Computed values

the aqueous equilibrium [MoO2(C3H2O4)(OH)(H2O)]⁻ + C3H4O4 ⇌ [MoO2(C3H2O4)(C3H3O4)(H2O)]⁻ + H2O, ligand, in any protonation state: malonate by ωB97M-V/SMD//B3LYP-D4 with 12 explicit outer waters (remark: not checked against measurements, and ωB97M-V/SMD's mean absolute error on binding constants is 2.5 log units) → log10 of the equilibrium constant at 25 °C -2.8, standard Gibbs energy of reaction at 25 °C 15.7 kJ/mol
aqueous-phase reaction [Hf(OH)2(H2O)6]²⁺ + C6H6O2 → [Hf(C6H4O2)(H2O)6]²⁺ + 2 H2O, ligand, in any protonation state: catecholate by r²SCAN-D4/SMD//B3LYP-D4 with no outer waters (remark: not checked against measurements, and ωB97M-V/SMD's mean absolute error on binding constants is 9.3 log units) → log10 of the equilibrium constant at 25 °C 4.8
[MoO3(C3H2O4)(H2O)]2- + C3H4O4 = [MoO2(C3H2O4)(C3H3O4)(OH)]2- + H2O (aqueous), ligand, in any protonation state: malonate by r²SCAN-D4/SMD//B3LYP-D4 with 12 explicit outer waters (remark: not checked against measurements, and ωB97M-V/SMD's mean absolute error on binding constants is 2.5 log units) → log10 of the equilibrium constant at 25 °C -3.6
[TiO(OH)4]2- + C6H5NO2 = [TiO(C6H4NO2)(OH)3]2- + H2O (aqueous), ligand, in any protonation state: picolinate by PBE0-D3(BJ)/SMD//B3LYP-D4 with no outer waters (remark: not checked against measurements, and ωB97M-V/SMD's mean absolute error on binding constants is 9.3 log units) → log10 of the equilibrium constant at 25 °C 8.0